{"compound": "ordered BaIn0.5Ga1.5O4", "space_group": "R-3m", "method": "DFT-PBEsol", "remark": "doubtful: the cell and its end members may not have kept one structure", "ΔH_mix relative to BaIn2O4 (Fd-3m) and BaGa2O4 (Fd-3m) [meV/atom]": -1.139}